When an O atom (bonded to 1 In, 1 Ga and 2 Zn; 2.87 Å from the defect) at interstitial H (charge +1; as a hydroxyl; nearest metals Zn at 2.5 Å, Zn at 2.5 Å, In at 2.6 Å, Zn at 2.7 Å and Ga at 3.1 Å) in amorphous InGaZnO4 is calculated with LAK on r2SCAN geometries (remark: such values missed their lab check; a learned potential made the glass; includes a lasting rearrangement of the glass; the sign means little, as η is near 1), the ¹⁷O QCC (C_Q) is 2.04 MHz.